Computed values

gas-phase reaction MoO2(acac)2 + SiH3NHSiH3 → MoO2(N(SiH3)2)(acac) + Hacac, second reactant: a molecular model of an imide bridge; surface modeled: silicon nitride; Hacac: acetylacetone (enol), acac: acetylacetonate / ωB97M-V//ωB97X-D3(BJ) (ωB97X-V for some structures) (remark: not checked against measurements; the saddle lies below the separated products) / activation enthalpy at 298 K relative to the separated reactants on the singlet surface 17.0 kJ/mol
α-cristobalite SiO2(101) with 4.9 Cl per nm² and adsorbed ZrCl4, coverage 0.61 × 10¹⁴ cm⁻², molecular state / rev-vdW-DF2//r2SCAN+rVV10 (remark: not checked against measurements) / ΔE_ads (negative means binding) -0.31 eV
diamond cubic silicon [Fd-3m], (As_Si + Sb_Si) complex, spin-polarized, total moment 1 μB at charge state +1 and 0 μB at charge state 0 / DD-r2SCAN (remark: it has rearranged away from the named sites; the pair isn't bound at some charges; one vibration describes it poorly; such values missed their lab check) / S (q = +1, from the q = 0 geometry) 55 / energy of the effective phonon mode at charge +1, 1D configuration coordinate for the +1/0 transition 13 meV / energy of the effective phonon mode at charge 0, 1D configuration coordinate for the +1/0 transition 12 meV
bare β-Ga2O3(010), Cl atom (bonded to 2 Ga of the surface) of reacted SiMe3Cl (split into C3H9Si (on O) and Cl (on Ga)), coverage 0.73 per nm² / r2SCAN on r2SCAN+rVV10 geometries (remark: the surface is metastable, as it has a lower form; other products may be lower) / ground-state q_Bader(Cl) -0.56 e / Cl Bader charge (core-hole state, incl. hole charge) 0.08 e / gain in QTAIM electron population of the adsorbate due to the core hole (exaggerates the charge transfer) 0.32
zinc-blende Si0.5Ge0.5, Au_Si center, ordered alloy, lowest-energy configuration for each charge state / DD-r2SCAN (remark: the spin is unsure; not checked against measurements) / lowest principal value of the force dipole tensor at defect charge q = 0 (positive when it dilates the crystal) -3.9 eV / second-largest principal component of the elastic dipole tensor for charge state 0 (positive if the defect expands the lattice) 1.8 eV / elastic dipole tensor, max. principal value (q = 0, > 0 for expansion) 10.4 eV
a-GeS2, reaction S-S + H2 → S-H + H-S of one molecule with one S-S bond, at one 2.05 Å bond picked for a low transition state and as typical, with the attacked S bonded to 1 S and 1 Ge, and the leaving S to 1 S and 1 Ge at an angle of 100° to the bond, with the molecule beside it, before it reacts / r2SCAN+rVV10 (remark: a learned potential made the glass) / net charge on the attacked S by Bader partitioning -0.29 e / q_Bader(leaving S) -0.35 e / net atomic charge of the molecule's attacking H from Bader analysis 0.00 e / Bader charge on the transferred H atom -0.02 e
the product complex of the gas-phase abstraction Ta(CH3)3Cl2 + CF3 → Ta(CH2)(CH3)2Cl2 + CHF3, doublet / ωB97M-V//ωB97X-D3(BJ) (remark: not checked against measurements) / enthalpy relative to the separated reactants at 298 K -49.4 kJ/mol
the aqueous cleavage of the Si-N bond of Si(OH)3-NHSiH3 (a cluster model of silicon nitride) by water, 2 further explicit waters, in pure water, associative path / LC-ωPBE-D3(BJ)/SMD//B3LYP-D4 (remark: this method missed its lab check; ωB97M-V's Si-N barriers are far below those from measured etch rates) / ΔG‡ at 25 °C (maximum rise in G from the reactants or any prior minimum) 88.6 kJ/mol / decadic logarithm of the Eyring–Polanyi rate per bond in s⁻¹ at 25 °C in neat water -2.7
bare MgO(100) surface, N atom (bonded to 2 C and Si, and to Mg of the surface) of intact adsorbed SiH3(NMe2), coverage = 0.71/nm2 / HSE06 ΔSCF on r2SCAN+rVV10 geometries (remark: its lab check passed, but had no case like this) / binding energy E_b of the nitrogen 1s level with respect to the vacuum level of the surface without adsorbates (calibrated to one measured line) 403.04 eV
gaseous HfCp(OH)2, name: (cyclopentadienyl)dihydroxohafnium / CCSD(T)//ωB97X-D3(BJ) (remark: not checked against measurements) / IE_v 5.94 eV / IP_ad 5.89 eV / adiabatic EA 0.25 eV / vertical detachment energy (VDE) of the anion 0.76 eV
a Ga vacancy near the interface of SiO2 on the polar faces of GaN, 5.9 Å into the GaN from interface 1, the Ga face, (0001), of GaN against SiO2, at a site bonded to 4 N / TASK (remark: one site in one model; a broken-symmetry spin state; the same calculation in HSE06 missed its lab check) / Hubbard U of the defect level, U_eff, with q = 0 as the middle charge state 0.49 eV
vapor-phase conversion of CuCl and GeH4 into CuH and GeH3Cl by exchange of ligands / ωB97M-V//ωB97X-D3(BJ) / Eckart tunneling coefficient of the highest-lying transition state at 100 °C 1 / Eckart tunneling coefficient of the highest-lying transition state at 200 °C 1 / Eckart tunneling coefficient of the highest-lying transition state at 300 °C 1 / Eckart tunneling coefficient of the highest-lying transition state at 400 °C 1